Simulation summary

Calculations on O-site vacancy in amorphous quaternary In–Ga–Zn–O, In:Ga:Zn = 2:1:1 (structure 6, 171 atoms per cell, E_F = E_C, μ = ½E(O2)) with HSE06 (relaxed in HSE06) (remark: a learned potential made the glass; not checked against measurements) yield a ΔE_f of the most stable configuration among the sites, q = +2 of 1.89 eV and a ΔE_f of the most stable configuration among the sites, q = 0 of 2.50 eV. Calculations on a Ni interstitial defect in 4H-silicon carbide (space group No. 186) (total magnetic moment 1 μB for q = +1 and 0 μB for q = 0) with HSE06 (remark: the carrier changes its orbital on the way; from an extrapolated curve; such barriers missed their lab check, and real ones can be far lower) yield a classical barrier to hole trapping by the defect in charge state 0, from configuration-coordinate curves of 0.07 eV. Calculations on gaseous Sb(SiH3)2⁺ (singlet, cation of: bis(silyl)antimony) with ωB97M-V//ωB97X-D3(BJ) yield an electronic energy of the triplet state with respect to the singlet state of 0.22 eV. Calculations on the reaction O-H* + RuCpEt(CO)2 → O-RuEt(CO)2* + CpH (RuCpEt(CO)2 = dicarbonyl(cyclopentadienyl)(ethyl)ruthenium) on hydroxylated m-ZrO2(-111) with 4.5 bridging OH/nm² (1.33 nm² slab cell, gas phase at 10 Pa) with transition-state theory on r²SCAN+rVV10 (remark: this method missed its lab check on sticking probabilities) yield an Arrhenius E_a of the reaction from the adsorbed state at 250 °C of 1.19 eV, a log₁₀ of the Arrhenius prefactor for the surface reaction starting from the adsorbed state, in s⁻¹, at 250 °C of 13.5, a decadic logarithm of the rate coefficient in s⁻¹ for reaction out of the adsorbed state at 250 °C of 2.1, a log10 of the backward rate constant (s⁻¹) at 250 °C of 12.3 and a log10 of the reaction probability at 250 °C of -11.7. Calculations on Hf on Si's site next to a vacancy of Si in alpha-quartz SiO2 (space group P3221) (charge 0) with r²SCAN (remark: such values missed their lab check) yield an initial-state O 1s core-level binding energy shift relative to the pristine crystal for an atom 3.1 Å from the defect center (higher value of 2 inequivalent site types at that distance) of -0.54 eV, an initial-state Si 2p core-level binding energy shift relative to the pristine crystal for an atom 3.2 Å from the defect center of 0.65 eV, an initial-state Si 2p core-level binding energy shift relative to the pristine crystal for an atom 3.3 Å from the defect center of -0.53 eV, an initial-state Si 2p core-level binding energy shift relative to the pristine crystal for an atom 3.4 Å from the defect center of 0.53 eV, an initial-state O 1s core-level binding energy shift relative to the pristine crystal for an atom 3.6 Å from the defect center of 0.19 eV and an initial-state O 1s core-level binding energy shift relative to the pristine crystal for an atom 3.7 Å from the defect center of 0.37 eV. Calculations on Al impurity replacing Hf at the 180° DW on (110) in the polar o-phase (Pca2_1) of Hf0.5Zr0.5O2 (with the tetragonal pattern reversed and the polar layers in register, cations ordered in planes that alternate along c, charge -1, defect at (0, 0, 0) of the non-polar parent's cell, one defect per 74 Å² of wall) with r²SCAN+rVV10 (remark: not checked against measurements; uncorrected for its images' field, which can attract the wall) yield a defect–domain-wall binding energy (positive = attractive) of 0.085 eV and a magnitude of the defect energy difference between the two domains of 0.000 eV. Calculations on the 8-formula-unit anatase TiO2 cell containing 4 In_Ti and 2 oxygen vacancies (V_O) (minimum-energy configuration among those examined, no residual stress, sp. gr. C2/m, anatase parent-cell axes (a ≤ b), monodomain at constant strain and 0 K) with GGA-PBEsol (remark: the same calculation in r2SCAN+rVV10 missed its lab check; the anatase cell is partly reconstructed) yield a relative permittivity ε_r in the c direction from the D–E chord between ±1 MV/cm of 16.0, a polarization change ΔP along c under an applied field of 1 MV/cm of 1.33 μC/cm² and an energy-storage density W at E = 1 MV/cm (E ∥ c) of 0.67 J/cm³. With optB88-vdW//rev-vdW-DF2, we obtain for the reaction CH2NC* + O* → CHNC* + OH* on the Mo(111) surface (remark: not checked against measurements) a reaction energy at infinite separation of the adsorbed species of 0.31 eV. Calculations on a Hf atom (bonded to 4 Cl, and to 3 O of the surface) of intact adsorbed HfCl4 on amorphous Al2O3 surface with OH at an areal density of 7.2 nm⁻² (at a coverage of 0.90/nm²) with r²SCAN ΔSCF on r²SCAN+rVV10 geometries (remark: not checked against measurements; one small patch, and a learned potential made the glass; the surface is metastable, as it has a lower form; a bond of the surface opens; less sure for a transition metal in a compound) yield a Hf 4f7/2 XPS peak shift in binding energy, referenced to Hf with 4 bonded Cl neighbours in HfCl4 vapour of -1.88 eV, an initial-state contribution to the hafnium 4f7/2 chemical shift from hafnium with 4 bonded chlorine neighbours in HfCl4 vapour of -0.88 eV and a final-state contribution to the Hf 4f7/2 core-level shift relative to Hf bonded to 4 Cl in gas-phase HfCl4 of -1.00 eV. Calculations on the Ni adatom on the Si-terminated (011) surface of MnP-type NiSi (unreconstructed, termination with the lowest surface energy) with PBEsol + transition-state theory with r²SCAN vibrations (remark: the same calculation in r2SCAN missed its lab check on pure metals' adatoms) yield a log10 of the defect diffusivity perpendicular to [100] in cm²/s at 300 °C of -8.5, a log10 of the surface-layer thickness–diffusivity product for mass transport (δD, cm^3 s^-1), 100 °C, across [100], at exact stoichiometry of -34.8, a log10 of the surface-layer thickness–diffusivity product for mass transport (δD, cm^3 s^-1), 300 °C, across [100], at exact stoichiometry of -26.2 and a log10 of the surface-layer thickness–diffusivity product for mass transport (δD, cm^3 s^-1), 400 °C, across [100], at exact stoichiometry of -23.8. Calculations on the gas-phase dissociative ionization e⁻ + Et2S2 → CH3CH2SS + C2H5⁺ + 2 e⁻ (parent molecule: diethyl disulfide) with r²SCAN-D4//ωB97X-D3(BJ) (remark: not checked against measurements) yield a minimum energy thermochemically required for the reaction at 0 K of 10.43 eV. Calculations on free-standing monolayer h-BN with a four-atom hole (one N and its three neighbours) whose 6 rim atoms are O-substituted, plus one adsorbed Sn atom (at the relaxed adatom position) with r²SCAN+rVV10 yield a Q_B(Sn) of 0.05 e, a Hirshfeld magnetic moment of Sn of 1.73 Bohr magnetons, a N↑ − N↓ of 2 Bohr magnetons and a shortest tin–oxygen distance of 2.62 angstrom. Calculations on the gas-phase dissociative electron attachment e⁻ + CrO2I2 → CrOI2 + O⁻ with ωB97M-V//ωB97X-D3(BJ) (remark: not checked against measurements; unsure, as CCSD(T) disagrees; the double hybrid and the other functionals disagree) yield a minimum energy thermochemically required for the reaction at 0 K of 2.07 eV. With ωB97X-D3(BJ), we obtain for gaseous Fe(CO) (name: carbonyliron) (remark: a ground state's spin is unsure; the neutral has a lower form) a zero-point energy of 0.181 eV. With RPBE, we obtain for the V atom adsorbed on Si-terminated C40-VSi2(10-12) (unreconstructed, termination with the lowest surface energy) (remark: the same calculation in r2SCAN missed its lab check on pure metals' adatoms; a lower path may exist; uses lower magnetic states in which it wasn't relaxed; this ideal face wouldn't be stable in equilibrium) a migration energy along [010] of 1.09 eV, an activation energy for diffusion along [010] (formation + migration), stoichiometric crystal at 300 °C of 2.27 eV, a migration barrier along [010] relative to the lowest metastable state on the path of 0.87 eV, an E_m (⊥ [010]) of 1.42 eV and an activation energy for diffusion perpendicular to [010] (formation + migration), stoichiometric crystal at 300 °C of 2.60 eV. Calculations on N on O's site next to a vacancy of O in beta-Ga2O3 (space group C2/m) (charge +2, spin 1/2, on the O site with 4 Ga at a mean 2.01 Å and the O site with 3 Ga at a mean 1.87 Å, about C1 symmetry, nucleus: Ga with 4 O at 1.83 to 1.87 Å, 3.33 Å from the atom with the most spin) with DD-PBE0 on HSE06 geometries (remark: the isotropic part lacks core polarization) yield a gallium-69 contact hyperfine constant of -7.18 MHz and a b(⁶⁹Ga) (axial hf term, A∥ = a + 2b) of 0.43 MHz.